First-principles data

According to CHGNet 0.3.0 (machine-learned potential), neodymium cuprate in I4/mmm, tetragonal (-1.5% biaxial strain in the (001) plane) has an energy relative to the unstrained structure of 5.949 meV per atom and a mean biaxial stress (tension positive) of -4.761 GPa.
According to r²SCAN, VSnAs2Cl2 in P2/m has a density of states N(E) averaged over approximately E<sub>F</sub> ± 0.2 eV of 0.522 states/eV per atom, a near-E<sub>F</sub> spin polarization of 38.28 % and a maximum site-projected spin moment of 1.398 μB.